Simulation summary

compound & space group & theory & result \\
\hline
SrCo$_2$B$_2$ & I4/mmm & r2SCAN meta-GGA & unscreened Drude ħω_p 2.72 eV; lowest of the three principal unscreened plasma energies 2.06 eV; lowest bulk plasmon energy 13.01 eV; total solar absorptance of an opaque surface 58 %; T$_{lum}$ (film thickness 10 nm) 43 %; hyperbolic bandwidth 0.00 eV \\
NbSn$_2$ & Fddd & r2SCAN meta-GGA & unscreened Drude ħω_p 3.27 eV; lowest of the three principal unscreened plasma energies 2.98 eV; lowest bulk plasmon energy 16.41 eV; total solar absorptance of an opaque surface 45 %; T$_{lum}$ (film thickness 10 nm) 22 %; hyperbolic bandwidth 0.00 eV \\
Ta$_2$OsB$_2$ & P4/mnc & r2SCAN meta-GGA & unscreened Drude ħω_p 3.24 eV; lowest of the three principal unscreened plasma energies 3.18 eV; total solar absorptance of an opaque surface 44 %; T$_{lum}$ (film thickness 10 nm) 21 %; hyperbolic bandwidth 0.00 eV; mean imaginary dielectric constant ε₂ due to interband transitions at wavelengths of 800 to 2500 nm 42 \\
PdCu$_5$Zn$_2$ & Pbam & r2SCAN meta-GGA & unscreened Drude ħω_p 6.33 eV; lowest of the three principal unscreened plasma energies 5.88 eV; lowest bulk plasmon energy 10.27 eV; plasmonic figure of merit −ε′/ε″ at 633 nm 1.3; total solar absorptance of an opaque surface 23 %; T$_{lum}$ (film thickness 10 nm) 36 % \\